Computed values

When the tetragonal HgCdTe2(100) [zincblende (110)]/tetragonal CdZnTe2(100) [zincblende (110)] heterojunction, lattice match 3 is calculated with r²SCAN+rVV10 (remark: not checked against measurements), the VBM of HgCdTe2 relative to CdZnTe2 is 0.12 eV and the CBM of HgCdTe2 relative to CdZnTe2 is -0.94 eV.
When the cubic ZnS(100)/orthorhombic K2Se3(010) heterojunction is calculated with r²SCAN+rVV10 with HSE06 band edges, the VBM of ZnS relative to K2Se3 is -0.33 eV and the CBM of ZnS relative to K2Se3 is 1.59 eV.
When the tetragonal SnO2(110)/B1 MgO(100) heterojunction is calculated with r²SCAN+rVV10 with HSE06 band edges, the VBM of SnO2 relative to MgO is -0.87 eV and the CBM of SnO2 relative to MgO is -4.71 eV.
We ran r²SCAN+rVV10 with HSE06 band edges on the bixbyite Dy2O3(110)/t-HfO2(100) heterojunction (remark: 4f levels left out) and found that its VBM of Dy2O3 relative to HfO2 is -0.10 eV and its CBM of Dy2O3 relative to HfO2 is -0.91 eV.
When the matlockite-type BaHCl(001)/tetragonal MnF2(100) heterojunction is calculated with r²SCAN+rVV10 with HSE06 band edges, the VBM of BaHCl relative to MnF2 is 0.28 eV and the CBM of BaHCl relative to MnF2 is -0.11 eV.
When P-4m2 InGaAs2(100) [zincblende (110)] on Pnma SnSe(100) is calculated with r²SCAN+rVV10 with HSE06 band edges, the VBM of InGaAs2 relative to SnSe is 0.33 eV and the CBM of InGaAs2 relative to SnSe is -0.10 eV.
When I-4 ZnIn2Te4(100) on P212121 As2O5(100) is calculated with r²SCAN+rVV10 with HSE06 band edges, the VBM of ZnIn2Te4 relative to As2O5 is 3.19 eV and the CBM of ZnIn2Te4 relative to As2O5 is 0.84 eV.
We ran r²SCAN+rVV10 with HSE06 band edges on the rhombohedral AgInO2(11-20)/hexagonal WS2(0001) heterojunction and found that its VBM of AgInO2 relative to WS2 is -0.23 eV and its CBM of AgInO2 relative to WS2 is -0.11 eV.
Experimentally, the interface of Si with Si0.5Ge0.5 has a valence band offset of 240 meV (Si0.5Ge0.5's edge is the higher, film, strained, on Si0.75Ge0.25 buffer, error 60 meV, in situ x-ray photoemission) and a conduction band offset of 165 meV (Si0.5Ge0.5's edge is the higher, film, strained superlattice, on Si0.75Ge0.25 buffer, thermally activated vertical transport). We ran r²SCAN+rVV10 with HSE06 band edges on the cubic Si(110)/cubic SiGe(110) heterojunction (remark: not checked against measurements) and found that its VBM of Si relative to SiGe is -0.48 eV and its CBM of Si relative to SiGe is -0.38 eV.
When the orthorhombic Na2PtO2(011)/tetragonal InGaAs2(100) [zincblende (110)] heterojunction is calculated with r²SCAN+rVV10 with HSE06 band edges, the VBM of Na2PtO2 relative to InGaAs2 is 0.14 eV and the CBM of Na2PtO2 relative to InGaAs2 is 2.77 eV.
When I4/mmm CaO2(001) on P-4m2 HgCdTe2(001) [zincblende (100)] is calculated with r²SCAN+rVV10 with HSE06 band edges, the VBM of CaO2 relative to HgCdTe2 is -1.40 eV and the CBM of CaO2 relative to HgCdTe2 is 3.28 eV.
When Cmc21 BaZnF4(010) on Fd-3m Lu2Sn2O7(110) is calculated with r²SCAN+rVV10 with HSE06 band edges, the VBM of BaZnF4 relative to Lu2Sn2O7 is -1.77 eV and the CBM of BaZnF4 relative to Lu2Sn2O7 is 0.95 eV.
When the tetragonal HgCdTe2(001) [zincblende (100)]/cubic InSb(100) heterojunction is calculated with r²SCAN+rVV10 (remark: not checked against measurements), the VBM of HgCdTe2 relative to InSb is -0.15 eV and the CBM of HgCdTe2 relative to InSb is 0.01 eV.
We ran r²SCAN+rVV10 with HSE06 band edges on the cubic BeSe(110)/cubic ZnS(110) heterojunction and found that its VBM of BeSe relative to ZnS is 0.41 eV.
We ran r²SCAN+rVV10 with HSE06 band edges on the cubic Ca3BiN(110)/cubic SiC2N4(110) heterojunction and found that its VBM of Ca3BiN relative to SiC2N4 is 2.84 eV and its CBM of Ca3BiN relative to SiC2N4 is -2.02 eV.
When the normal spinel MgIn2S4(100)/cubic GaP(100) heterojunction is calculated with r²SCAN+rVV10 with HSE06 band edges, the VBM of MgIn2S4 relative to GaP is -1.18 eV and the CBM of MgIn2S4 relative to GaP is -0.66 eV.
We ran r²SCAN+rVV10 with HSE06 band edges on the hexagonal BN(0001)/rhombohedral Y6WO12(10-11) heterojunction and found that its VBM of BN relative to Y6WO12 is 1.80 eV and its CBM of BN relative to Y6WO12 is 2.90 eV.
When the tetragonal ZnSiAs2(110)/cubic GaP(110) heterojunction is calculated with r²SCAN+rVV10 with HSE06 band edges, the VBM of ZnSiAs2 relative to GaP is 0.38 eV and the CBM of ZnSiAs2 relative to GaP is -0.13 eV.
We ran r²SCAN+rVV10 with dielectric-dependent hybrid r²SCAN band edges on the tetragonal AlInAs2(100) [zincblende (110)]/tetragonal CdSnP2(110) heterojunction (remark: not checked against measurements) and found that its VBM of AlInAs2 relative to CdSnP2 is 0.14 eV and its CBM of AlInAs2 relative to CdSnP2 is 0.44 eV.
When P-4m2 Si3Ge(112) [diamond structure (110)] on Fd-3m CoAl2O4(110) is calculated with r²SCAN+rVV10 with HSE06 band edges, the VBM of Si3Ge relative to CoAl2O4 is 2.44 eV and the CBM of Si3Ge relative to CoAl2O4 is -1.82 eV.
We ran r²SCAN+rVV10 with HSE06 band edges on the SnSe(010) [Cmcm]/cubic BaF2(110) heterojunction and found that its VBM of SnSe relative to BaF2 is 4.69 eV and its CBM of SnSe relative to BaF2 is -3.65 eV.
When the tetragonal Ca4Sb2O(001)/cubic GaN(110) heterojunction is calculated with r²SCAN+rVV10 with HSE06 band edges, the VBM of Ca4Sb2O relative to GaN is 1.91 eV and the CBM of Ca4Sb2O relative to GaN is 0.27 eV.
When the cubic InP(110)/high-temperature BaSiO3(001) heterojunction is calculated with r²SCAN+rVV10 with HSE06 band edges, the VBM of InP relative to BaSiO3 is 2.22 eV and the CBM of InP relative to BaSiO3 is -2.85 eV.
We ran r²SCAN+rVV10 with HSE06 band edges on the tetragonal BaWO4(001)/cubic Cu3TaS4(100) heterojunction and found that its VBM of BaWO4 relative to Cu3TaS4 is -2.81 eV and its CBM of BaWO4 relative to Cu3TaS4 is 0.56 eV.
We ran r²SCAN+rVV10 with HSE06 band edges on the TiO2(101) [I41/amd]/monoclinic HfSe3(001) heterojunction and found that its VBM of TiO2 relative to HfSe3 is -2.60 eV and its CBM of TiO2 relative to HfSe3 is 0.16 eV.
When the B3 AlSb(100)/tetragonal CdZnTe2(001) [zincblende (100)] heterojunction, lattice match 4 is calculated with r²SCAN+rVV10 with HSE06 band edges (remark: not checked against measurements), the VBM of AlSb relative to CdZnTe2 is 0.01 eV and the CBM of AlSb relative to CdZnTe2 is 0.03 eV.
When the monoclinic HfS3(001)/B1 LiF(100) heterojunction is calculated with r²SCAN+rVV10 with HSE06 band edges, the VBM of HfS3 relative to LiF is 2.80 eV and the CBM of HfS3 relative to LiF is -7.11 eV.
We ran r²SCAN+rVV10 with HSE06 band edges on the tetragonal CuGaTe2(103)/monoclinic Al2O3(100) heterojunction and found that its VBM of CuGaTe2 relative to Al2O3 is 3.20 eV and its CBM of CuGaTe2 relative to Al2O3 is -2.24 eV.
Experimentally, the interface of InP with InAs has a conduction band offset of 0.5 eV (InP's edge is the higher). We ran r²SCAN+rVV10 with HSE06 band edges on the cubic InAs(110)/cubic InP(110) heterojunction and found that its VBM of InAs relative to InP is 0.46 eV and its CBM of InAs relative to InP is -0.64 eV.
When the monoclinic Ag2SiS3(10-1)/trigonal SnS2(0001) heterojunction is calculated with r²SCAN+rVV10 with HSE06 band edges, the VBM of Ag2SiS3 relative to SnS2 is 1.25 eV and the CBM of Ag2SiS3 relative to SnS2 is 1.47 eV.
We ran r²SCAN+rVV10 with HSE06 band edges on the sulvanite-type Cu3TaTe4(110)/hexagonal MoS2(0001) heterojunction and found that its VBM of Cu3TaTe4 relative to MoS2 is 0.85 eV and its CBM of Cu3TaTe4 relative to MoS2 is 1.04 eV.
When I4/mmm Rb2HgO2(001) on P-421m BaS3(100) is calculated with r²SCAN+rVV10 with HSE06 band edges, the VBM of Rb2HgO2 relative to BaS3 is 1.44 eV and the CBM of Rb2HgO2 relative to BaS3 is 2.38 eV.